SiC2 [P42/mmc], (101) surface; r²SCAN; workfunction 4.91 eV
ZnY₂S [Cmcm, orthorhombic]; r²SCAN; density 5.11 g/cm³; signed distance to the hull of all other phases (positive above) -5 meV per atom; cohesion energy 4.51 eV/atom; electronic DOS g(EF) 0.58 per eV per atom
BaRb₅CsSi₈O₂₀ [Pm, monoclinic]; Slack's formula on r²SCAN's elastic constants; lattice thermal conductivity estimated with the Slack equation at 300 K 0.9 W/m·K
MoInO₃ [R3̄, rhombohedral]; HSE06; largest local moment 1.66 Bohr magnetons; saturation magnetic polarisation Js 0.00 T
TaCu₂LiS₄ [P4̄2m, tetragonal]; r²SCAN; calculated VBM–CBM gap 2.06 eV
HfAl₁₀Tl₈Cs₂Ge₉O₄₀ [P4̄, tetragonal]; r²SCAN, harmonic; lowest Γ-point optical phonon frequency (r2SCAN, negative if imaginary) 20 cm⁻¹; highest q = 0 phonon frequency from the analytic part of the r2SCAN dynamical matrix 963 cm⁻¹; lowest cell-doubling phonon frequency (r2SCAN, negative if imaginary) 14 cm⁻¹; r2SCAN most negative phonon frequency (0 if no imaginary modes) 0 cm⁻¹; upper limit of the r2SCAN phonon spectrum 963 cm⁻¹; first moment of the normalized r2SCAN phonon density of states 382 cm⁻¹
ScNb3O6 [P-62m], temperature: 300; r²SCAN; lattice thermal conductivity along the c axis at 300 K (BTE, r2SCAN) 16.12 W/m·K
MnLu₂BaO₅ [Pnma, orthorhombic]; r²SCAN+U; shear modulus 69 GPa; elastic modulus 178 GPa